DFT results

intermetallic HfAgZn2 in Fm-3m by N12-SX -> average DOS within approximately ±0.2 eV of the Fermi level 0.353 states/eV per atom, average vF 6.953 10⁵ m/s
intermetallic Ba4HgPb2 in R-3m by r2SCAN -> density 6.336 g/cm3, mean nearest-neighbour (NN) spacing 3.643 Å, lattice parameter a 5.999 Å, c 29.38 Å, mean first-shell distance at the Ba site 3.666 Å
V5IrSi2 in P-4m2 by r2SCAN -> average DOS within approximately ±0.2 eV of the Fermi level 0.622 states/eV per atom
SrCa2MoN4 in Pmn21, at 8 GPa by PBEsol -> theoretical smallest direct gap 2.564 eV
intermetallic Fe3Zn2Sn in P-3m1 by PET-OMat-S (machine-learned potential) -> atomic volume 13.6 Å³/atom
PbSi5CGe5 in P3m1 by MN12-SX -> theoretical band-gap energy 0.00 eV
Li4IrAuIn2 in P-6m2 by mBEEF -> formation energy from the elements -0.37 eV/atom
Ga3NAs2 in I-4m2, -0.8% biaxial strain in the (001) plane by r2SCAN -> εzz (z normal to the (001) plane) 0.781 %
Sn3Pb3C4Ge2 in Pmm2 by r2SCAN -> average DOS within approximately ±0.4 eV of the Fermi level 0.138 states/eV per atom
niobium carbide (Nb4C5) in I4/m by MACE-MPA-0 (machine-learned potential) -> min. optical phonon freq. at Γ (imag. as negative) 122.9 1/cm
titanium manganese selenide (Ti4MnSe8) in C2/m by PBEsol -> atomic volume 19.5 Å³/atom
intermetallic Co2IrPd in P21/m by HSE06 (remark: doubtful: it includes the strain energy of another functional's geometry) -> formation energy from the elements -0.09 eV/atom
magnesium vanadium selenide (MgV2Se4) in Fd-3m by PBEsol+DMFT -> theoretical band-gap energy 0.00 eV
gadolinium molybdenum oxide (Gd2MoO2) in I4/mmm by r2SCAN -> average DOS within approximately ±0.2 eV of the Fermi level 0.124 states/eV per atom, spin polarisation near the Fermi level -47.32 %, largest single-site spin moment (m_max) 6.783 μB
AgAlSiSe4 in I-4 by PBEsol -> theoretical band-gap energy 1.84 eV
Al2B4As3PSb2 in Cm, +1.5% uniaxial strain along [010] by HSE06 -> CBM effective mass 0.31 m_0
BaSrCa2Zn4Sn4 in C2/m by r2SCAN -> lattice parameter a 19.52 Å, unit cell dimension b 4.613 Å, c 7.977 Å, density 5.275 g/cm3, mean nearest-neighbour (NN) spacing 2.906 Å, ∠(a, c) of the conventional cell 114.1 degrees
intermetallic Co2Ni3Al3 in Amm2, at 2.5 GPa by PBEsol -> longest Ni–neighbour distance in the first coordination sphere 2.933 Å, volumetric change -1.270 %
manganese cobalt fluoride (MnCoF6) in R-3 by PBEsol (remark: not the ground state) -> magnetic moment per atom 0.75 μB/atom
intermetallic Rh2ZnAuBi8 in I4/mmm by PBEsol -> second-order elastic constant C33 118.4 GPa, second-order elastic constant C44 14.62 GPa, polycrystalline Poisson's ratio ν (Hill average) 0.373, longitudinal wave velocity of the polycrystalline aggregate 3.102 km/s, aggregate shear-wave velocity VS 1.394 km/s, θD from the mean sound velocity 158.0 K
intermetallic NiAg2CuSn2 in Immm by SevenNet-l3i5 (machine-learned potential) -> formation energy from the elements 0.01 eV/atom
nickel titanium oxide (NiTiO3) in R-3, R-3 order with 62% unlike pairs by r2SCAN (remark: not the ground state) -> formation energy from the elements -2.44 eV/atom; vs expt.: NiTiO3 (trigonal): formation enthalpy -1202.1 kJ/mol (298 K)
intermetallic La2Pt3Zn3 in Amm2 by PBEsol -> average DOS within approximately ±0.2 eV of the Fermi level 0.576 states/eV per atom
manganese iron silicide (Mn2FeSi) in F-43m by PBEsol+SOC (remark: doubtful) -> magnetic moment per atom 0.51 μB/atom